Simulation summary

In atom dissolved interstitially in amorphous Ta₃N₅, q = +3, ensemble mean over amorphous models, lowest-energy site in each
functional: r2SCAN
remark: a learned potential made the glass
Bader charge of In: 1.69 e
net spin moment: 0.0 μB

wurtzite ZnO [P6₃mc], Ru at the Zn position, charge 0, spin 2, about Cs symmetry, nucleus: Zn with 4 O at 1.96 to 1.97 Å, 3.15 Å from the atom with the most spin, mean of 2 alike
functional: HSE06
remark: the isotropic part lacks core polarization
isotropic ⁶⁷Zn hyperfine coupling a: -0.98 MHz
axial ⁶⁷Zn hyperfine coupling b (A∥ = a + 2b): -0.22 MHz

hydroxylated m-HfO₂(1̄11) surface with terminal OH, bridging OH and H₂O coverages of 2.3, 2.3 and 2.3 nm⁻², C atom (bonded to H and 2 O) of intact adsorbed HCOOH, coverage = 0.76/nm2
functional: r2SCAN on r2SCAN+rVV10 geometries
remark: at best metastable, as a reacted form is lower; less sure, as electrons probably drifted into a level that the hole pulls down
Bader charge of C (with the core hole, counting its charge): 0.52 e
adsorbate's gain of Bader electrons with the core hole (which overstates the charge transfer): 0.36

non-crystalline In-Ga oxide of metal composition In:Ga = 1:5, Ga atom (bonded to 6 O; 3.71 Å from the defect) at an O vacancy holding one H (charge -1; as H on metal; the missing O was bonded to 1 In and 2 Ga; nearest metals Ga at 1.7 Å, In at 1.9 Å, Ga at 2.1 Å, Ga at 3.1 Å and Ga at 3.6 Å)
functional: r2SCAN
remark: not checked against measurements; a learned potential made the glass; metals trap two of the electrons, and in HSE06 such forms are almost never as stable as charge +1; without the cell's charged background, about 0.2 eV higher per unit of positive charge; with the core hole its sign may differ
initial-state Ga 1s binding-energy shift (relative to its element's mean in the defect-free film): 0.07 eV
initial-state Ga 1s binding-energy shift (relative to the same atom without the defect): -0.01 eV